DFT results

reaction [Ge(OH)6]²⁻ + C6H6O2 ⇌ [Ge(C6H4O2)(OH)4]²⁻ + 2 H2O in aqueous solution, ligand, in any protonation state: catecholate
functional: DLPNO-CCSD(T)/CBS//B3LYP-D4 plus ωB97M-V/SMD solvation with no outer waters
remark: not checked against measurements, and ωB97M-V/SMD's mean absolute error on binding constants is 8.1 log units
log10 equilibrium constant (25 °C): 14.7

[Ti(OH)4(H2O)2](aq) + C5H2F6O2 ⇌ [Ti(C5HF6O2)(OH)3(H2O)](aq) + 2 H2O, ligand, in any protonation state: hexafluoroacetylacetonate
functional: LC-ωPBE-D3(BJ)/SMD//B3LYP-D4 with no outer waters
remark: not checked against measurements, and ωB97M-V/SMD's mean absolute error on binding constants is 8.1 log units
log10 equilibrium constant (25 °C): 11.6

reaction [MoOF3(OH)(H2O)] + HF ⇌ [MoOF4(H2O)] + H2O in aqueous solution
functional: ωB97M-V/SMD//B3LYP-D4 with no outer waters
remark: not checked against measurements, and ωB97M-V/SMD's mean absolute error on binding constants is 8.1 log units
log10 equilibrium constant (25 °C): 1.0
ΔrG⦵(25 °C): -5.8 kJ mol⁻¹

[Sn(OH)4(H2O)2](aq) + C3H4O4 ⇌ [Sn(C3H2O4)(OH)2(H2O)2](aq) + 2 H2O, ligand, in any protonation state: malonate
functional: ωB97M-V/C-PCM//B3LYP-D4 with no outer waters
remark: not checked against measurements, and ωB97M-V/SMD's mean absolute error on binding constants is 8.1 log units
log10 equilibrium constant (25 °C): 4.8